Calculated properties

According to PBEsol with a finer k-mesh on r²SCAN+rVV10 geometries, an orthorhombic (Pca2_1) Hf0.5Zr0.5O2(001) ferroelectric capacitor with Ti-terminated TiN(111) electrodes at zero bias (8 cation planes thick, ordered alloy, rock-salt TiN strained to fit the film, single domain, polarization counted from cubic fluorite, with Ge in place of all the outermost cations at its top interface, at the top electrode) (remark: the same calculation in r2SCAN+rVV10 missed its lab check; an interface reacted; includes any change in the interface's bonding) has a Φ_n(P away from electrode) − Φ_n(P toward electrode) of 0.57 eV.
At the PBEsol on r²SCAN+rVV10 geometries level, the Mo(110)/wz-Al0.67Sc0.33N(0001)/Mo(110) heterostructure under short-circuit conditions (8 cation planes thick, ordered alloy with zigzag chains of the rarer cation, bcc Mo strained to fit the film, abrupt single-domain model, with Nb in place of the metal of the electrode's first plane at its top interface, at the bottom electrode) (remark: the same calculation in r2SCAN+rVV10 missed its lab check; includes any change in the interface's bonding) shows a Φ_n(P away from electrode) − Φ_n(P toward electrode) of -0.38 eV.